Calculated properties

crystal; space group; system; method; remark; result
MgBe3O4; No. 8; neutral beryllium monovacancy (site 1 of 3), 32-atom cell, from the pure elements; PET-OMat-S (machine-learned potential); -; defect formation enthalpy ΔHf 7.8 eV
HfWO5; No. 6; -; GGA-PBEsol; -; V/N 14 Å3/atom
TaVNbWO8; No. 44; -; GGA-PBE; doubtful: it includes the strain energy of another functional's geometry; enthalpy of mixing ΔH_mix from the Imm2 end members Ta2NbWO8 and V2NbWO8 -7.261 meV per atom
InCu7O4; No. 12; neutral copper monovacancy (site 3 of 4), 24-atom cell, from the pure elements; GGA-PBE; -; defect formation enthalpy ΔHf 0.3 eV